Calculated properties

Formula  Case  Method  Remark  Result
α-cristobalite SiO2(101) surface with 4.9 single silanol groups per nm²  C atom (in CH3Cl3MoO; bonded to 3 H and O) of the adsorbed product of the step O-MoCl4* + MeOH → O-MoCl3(OMe)* + HCl (earlier: MoCl5 binds at O-H and loses Cl as HCl), 0.61 nm⁻² coverage  HSE06 ΔSCF on r2SCAN+rVV10 geometries  not checked against measurements; the product may have lower forms  C 1s ΔBE vs. C bonded to 3 H and O in MeOH gas -0.04 eV
bare Ru(0001)  C atom (bonded to H, 2 C and Mg; one of 2 alike) of intact adsorbed MgCp2, coverage 0.99 per nm²  PBEsol ΔSCF on r2SCAN+rVV10 geometries  not checked against measurements; partly dissociated, with a bond stretched by over 18%  core-level C 1s binding-energy shift (relative to C bonded to H, 2 C and Mg in gaseous MgCp2, after adding the adsorbate-free surface's work function) -0.43 eV
amorphous HfO2 surface with OH at an areal density of 6.7 nm⁻²  C atom (bonded to 2 H and 2 C; level with the adsorbate-free surface's top heavy atom) of intact adsorbed BuSH, 0.84 nm⁻² coverage  PBEsol ΔSCF on r2SCAN+rVV10 geometries  not checked against measurements; one small patch, and a learned potential made the glass  core-level C 1s binding-energy shift (relative to C bonded to 2 H and 2 C in gaseous BuSH, 1.52 and 1.53 Å from its heavy neighbours) -1.40 eV
bare α-Al2O3(0001)  C atom (bonded to H and 2 C) of intact adsorbed acetylacetone (enol), coverage 0.73 per nm²  HSE06 ΔSCF on r2SCAN+rVV10 geometries  not checked against measurements; at best metastable, as a reacted form is lower; less sure, as electrons probably drifted into a level that the hole pulls down  ΔBE(C 1s) vs. C bonded to H and 2 C in Hacac(g) 0.57 eV
amorphous InGaZnO4 surface with OH at an areal density of 6.9 nm⁻²  C atom (bonded to 3 H and C; one of 2 alike) of intact adsorbed AlMe2(OiPr), 0.86 nm⁻² coverage  PBEsol ΔSCF on r2SCAN+rVV10 geometries  not checked against measurements; one small patch, and a learned potential made the glass; the surface is metastable, as it has a lower form; a bond of the surface opens  C 1s ΔBE relative to C bound to 3 H and C in gas-phase DMAI -0.94 eV
pristine Ir(111)  C atom (bonded to 3 F, and to Ir of the surface) of intact adsorbed CF3, 0.98 nm⁻² coverage  RPBE ΔSCF on r2SCAN+rVV10 geometries  not checked against measurements  shift in C 1s core ionisation energy (binding energy plus adsorbate-free surface work function) relative to carbon attached to 4 H in CH4 gas 3.66 eV